Formula, Space group, System, Method, Density of states within about 0.2 eV of the Fermi level [states/eV per atom]
HfNb4, "C2/m, #12", -, DFT (LDA), 1.470
GaHf2Sb3, "P-4m2, #115", at 3 GPa, rSCAN, 0.330